Computed values

Crystal; System; Method; Remark; r_min from O to the host [Å]; Oxygen coordination number
one additional O atom incorporated in an amorphous Hf₄₁Si₁₁N₄₈ matrix; lowest-energy site, averaged over cells; r2SCAN; "a most stable site has a host atom moved to another place, and a lower one may have been missed; a learned potential made the glass"; 2.07; 3.7